compound & case & theory & remark & result \\
\hline
amorphous InGaZnO4 & O atom (bonded to 4 Zn; 3.00 Å from the defect) at an O vacancy (charge 0; the missing O was bonded to 2 In, 1 Ga and 1 Zn; nearest metals In at 1.9 Å, Zn at 2.0 Å, Ga at 2.0 Å, In at 2.1 Å and Zn at 3.3 Å) & LAK on r2SCAN geometries & such values missed their lab check; a learned potential made the glass & quadrupole coupling C_Q of ¹⁷O 2.45 MHz \\
amorphous In-Ga-Zn oxide (In:Ga:Zn = 3:2:1) & O atom (bonded to 2 In and 1 Ga; 3.07 Å from the defect) at an O vacancy holding one H (charge +1; as H on metal; the missing O was bonded to 2 In, 1 Ga and 1 Zn; nearest metals Ga at 1.9 Å, Zn at 2.5 Å, In at 2.7 Å, In at 3.1 Å and In at 3.6 Å) & DFT (r2SCAN) & such values missed their lab check; a learned potential made the glass & quadrupole coupling C_Q of ¹⁷O 5.33 MHz; field-gradient asymmetry η 0.63 \\
In-Ga-Zn oxide (amorphous, 2:1:2 metal atomic ratio) & O atom (bonded to 3 In; 3.22 Å from the defect) at an O vacancy (charge 0; the missing O was bonded to 1 In and 2 Ga; nearest metals Ga at 1.2 Å, In at 1.9 Å, Ga at 2.1 Å, Ga at 3.3 Å and Zn at 3.4 Å) & LAK on r2SCAN geometries & such values missed their lab check; a learned potential made the glass; it may ionize in a larger cell & quadrupole coupling C_Q of ¹⁷O 4.28 MHz \\
amorphous InGaO_x (In/Ga = 1/1) & O atom (bonded to 2 In and 2 Ga; 2.85 Å from the defect) at an O vacancy (charge +2; the missing O was bonded to 2 In and 1 Ga; nearest metals In at 2.2 Å, In at 2.4 Å, Ga at 2.8 Å, Ga at 3.1 Å and Ga at 3.4 Å) & DFT (r2SCAN) & such values missed their lab check; a learned potential made the glass; includes a lasting rearrangement of the glass & quadrupole coupling C_Q of ¹⁷O 3.69 MHz; field-gradient asymmetry η 0.27 \\
In-Ga-Zn oxide (amorphous, 1:2:1 metal atomic ratio) & O atom (bonded to 2 In and 1 Ga at 1.91 to 2.10 Å), non-defective cell, melt-quench realization 2 & HSE06 on r2SCAN geometries & such values missed their lab check; a learned potential made the glass & quadrupole coupling C_Q of ¹⁷O 5.18 MHz \\
amorphous Ga-Zn oxide (Ga:Zn = 5:1) & O atom (bonded to 2 Ga and 1 Zn; 2.88 Å from the defect) at interstitial H (charge -1; as H on metal; nearest metals Ga at 1.5 Å, Ga at 2.0 Å, Ga at 3.2 Å, Zn at 3.3 Å and Ga at 3.6 Å) & HSE06 on r2SCAN geometries & such values missed their lab check; a learned potential made the glass; usually not the lowest form at this charge; includes a lasting rearrangement of the glass & quadrupole coupling C_Q of ¹⁷O 4.53 MHz \\
amorphous InZnO_x (In/Zn = 1/1) & O atom (bonded to 3 In; 3.77 Å from the defect) at an O vacancy (charge 0; the missing O was bonded to 4 In; nearest metals In at 1.7 Å, In at 2.2 Å, In at 2.3 Å, In at 2.6 Å and Zn at 3.1 Å) & LAK on r2SCAN geometries & such values missed their lab check; a learned potential made the glass; includes a lasting rearrangement of the glass & quadrupole coupling C_Q of ¹⁷O 5.06 MHz \\
amorphous InGaO_x (In/Ga = 1/2) & O atom (bonded to 2 In and 1 Ga; 3.96 Å from the defect) at an O vacancy (charge +2; the missing O was bonded to 2 In and 1 Ga; nearest metals Ga at 2.1 Å, In at 2.4 Å, In at 2.7 Å, Ga at 3.0 Å and Ga at 3.4 Å) & DFT (r2SCAN) & such values missed their lab check; a learned potential made the glass & quadrupole coupling C_Q of ¹⁷O 3.71 MHz; field-gradient asymmetry η 0.54 \\
In-Ga-Zn oxide (amorphous, 10:1:1 metal atomic ratio) & O atom (bonded to 3 In; 2.78 Å from the defect) at interstitial H (charge -1; as H on metal; nearest metals In at 1.8 Å, In at 1.8 Å, In at 3.2 Å, In at 3.3 Å and In at 3.5 Å) & DFT (r2SCAN) & such values missed their lab check; a learned potential made the glass; usually not the lowest form at this charge; includes a lasting rearrangement of the glass & quadrupole coupling C_Q of ¹⁷O 3.52 MHz; field-gradient asymmetry η 0.83 \\
amorphous In-Ga-Zn oxide (In:Ga:Zn = 1:1:2) & O atom (bonded to 2 Ga and 1 Zn at 1.84 to 2.04 Å), defect-free, quenched sample 3 & LAK on r2SCAN geometries & such values missed their lab check; a learned potential made the glass & quadrupole coupling C_Q of ¹⁷O 4.61 MHz \\
amorphous InGaO_x (In/Ga = 1/5) & O atom (bonded to 3 Ga; 2.83 Å from the defect) at an O vacancy holding one H (charge -1; as H on metal; the missing O was bonded to 1 In and 2 Ga; nearest metals Ga at 1.9 Å, In at 2.0 Å, Ga at 2.4 Å, Ga at 3.4 Å and Ga at 3.6 Å) & DFT (r2SCAN) & such values missed their lab check; a learned potential made the glass; metals trap two of the electrons, and in HSE06 such forms are almost never as stable as charge +1 & quadrupole coupling C_Q of ¹⁷O 5.72 MHz; field-gradient asymmetry η 0.36 \\
In-Ga-Zn oxide (amorphous, 4:2:3 metal atomic ratio) & O atom (bonded to 2 In and 1 Ga at 1.81 to 2.08 Å), non-defective cell, melt-quench realization 1 & DFT (r2SCAN) & such values missed their lab check; a learned potential made the glass & quadrupole coupling C_Q of ¹⁷O 5.09 MHz; field-gradient asymmetry η 0.29 \\
In-Ga-Zn oxide (amorphous, 2:2:1 metal atomic ratio) & O atom (bonded to 1 In, 2 Ga and 1 Zn; 3.44 Å from the defect) at interstitial H (charge +1; as a hydroxyl; nearest metals In at 2.3 Å, Ga at 2.6 Å, In at 2.6 Å, In at 2.7 Å and Ga at 2.9 Å) & LAK on r2SCAN geometries & such values missed their lab check; a learned potential made the glass & quadrupole coupling C_Q of ¹⁷O 2.98 MHz \\
amorphous In-Ga-Zn oxide (In:Ga:Zn = 1:1:4) & O atom (bonded to 1 Ga and 3 Zn; 3.01 Å from the defect) at an O vacancy holding one H (charge +1; as H on metal; the missing O was bonded to 4 Zn; nearest metals Zn at 2.1 Å, Zn at 2.3 Å, Zn at 2.4 Å, Zn at 2.6 Å and Zn at 3.3 Å) & LAK on r2SCAN geometries & such values missed their lab check; a learned potential made the glass; includes a lasting rearrangement of the glass & quadrupole coupling C_Q of ¹⁷O -1.02 MHz \\
amorphous In-Ga-Zn oxide (In:Ga:Zn = 3:1:2) & O atom (bonded to 1 In and 3 Zn; 3.71 Å from the defect) at an O vacancy (charge 0; the missing O was bonded to 2 In and 1 Ga; nearest metals Ga at 1.5 Å, In at 1.8 Å, In at 2.5 Å, Ga at 3.4 Å and Zn at 3.5 Å) & LAK on r2SCAN geometries & such values missed their lab check; a learned potential made the glass & quadrupole coupling C_Q of ¹⁷O 2.66 MHz \\
In-Ga-Zn oxide (amorphous, 3:1:1 metal atomic ratio) & O atom (bonded to 2 In and 1 Ga; to 3 In and 1 Ga without the defect; 2.03 Å from the defect) at an O vacancy (charge +2; the missing O was bonded to 2 In and 1 Ga; nearest metals Ga at 1.9 Å, In at 2.2 Å, In at 2.2 Å, In at 3.4 Å and In at 3.8 Å) & LAK on r2SCAN geometries & such values missed their lab check; a learned potential made the glass; includes a lasting rearrangement of the glass & quadrupole coupling C_Q of ¹⁷O 4.16 MHz \\
In-Ga-Zn oxide (amorphous, 1:4:1 metal atomic ratio) & O atom (bonded to 3 Ga at 1.85 to 1.92 Å), non-defective cell, melt-quench realization 2 & r2SCAN with semicore states & such values missed their lab check; a learned potential made the glass & quadrupole coupling C_Q of ¹⁷O 3.99 MHz \\
amorphous In2O3 & O atom (bonded to 4 In; 3.10 Å from the defect) at interstitial H (charge -1; as a hydroxyl; nearest metals In at 2.6 Å, In at 2.7 Å, In at 2.7 Å, In at 2.8 Å and In at 2.9 Å) & HSE06 on r2SCAN geometries & such values missed their lab check; a learned potential made the glass; it may ionize in a larger cell; metals trap two of the electrons, and in HSE06 such forms are almost never as stable as charge +1 & quadrupole coupling C_Q of ¹⁷O 3.60 MHz \\
amorphous InZnO_x (In/Zn = 2/1) & O atom (bonded to 2 In and 2 Zn; 2.85 Å from the defect) at interstitial H (charge -1; as a hydroxyl; nearest metals Zn at 2.6 Å, In at 2.7 Å, In at 2.8 Å, Zn at 2.9 Å and In at 3.1 Å) & HSE06 on r2SCAN geometries & such values missed their lab check; a learned potential made the glass; it may ionize in a larger cell; metals trap two of the electrons, and in HSE06 such forms are almost never as stable as charge +1 & quadrupole coupling C_Q of ¹⁷O 1.23 MHz \\
In-Ga-Zn oxide (amorphous, 5:1:3 metal atomic ratio) & O atom (bonded to 2 In and 2 Zn at 1.99 to 2.18 Å), non-defective cell, melt-quench realization 1 & LAK on r2SCAN geometries & such values missed their lab check; a learned potential made the glass & quadrupole coupling C_Q of ¹⁷O -1.80 MHz \\
In-Ga-Zn oxide (amorphous, 1:3:6 metal atomic ratio) & O atom (bonded to 1 Ga and 2 Zn at 1.79 to 1.94 Å), non-defective cell, melt-quench realization 1 & LAK on r2SCAN geometries & such values missed their lab check; a learned potential made the glass & quadrupole coupling C_Q of ¹⁷O 4.39 MHz \\
amorphous In-Zn oxide (In:Zn = 1:3) & O atom (bonded to 2 In and 2 Zn; 2.97 Å from the defect) at an O vacancy holding one H (charge +1; as H on metal; the missing O was bonded to 2 In and 2 Zn; nearest metals In at 2.1 Å, Zn at 2.2 Å, In at 2.5 Å, Zn at 2.7 Å and Zn at 2.7 Å) & HSE06 on r2SCAN geometries & such values missed their lab check; a learned potential made the glass & quadrupole coupling C_Q of ¹⁷O 1.95 MHz \\
amorphous InZnO_x (In/Zn = 1/2) & O atom (bonded to 1 In and 3 Zn at 1.94 to 2.14 Å) (the higher in coupling of 2 such), non-defective cell, melt-quench realization 2 & LAK on r2SCAN geometries & such values missed their lab check; a learned potential made the glass & quadrupole coupling C_Q of ¹⁷O 3.04 MHz \\